{"compound": "BaCo4KP4", "space_group": "Cmmm, #65", "method": "r2SCAN", "density [g/cm³]": 5.04, "energy above competing phases [meV/atom]": -7, "cohesive energy [eV/atom]": 4.26, "states at Fermi level [per eV per atom]": 0.43}